crystal	symmetry	system	method	work function Φ [eV]
VPd3	P63/mmc	(0001) surface, 8.8 Å film	r2SCAN meta-GGA	4.73
In2 Rh1	-	thin (10-10)-oriented layer, about 13 Å thick, with Mg for the outermost In	HSE12s	3.62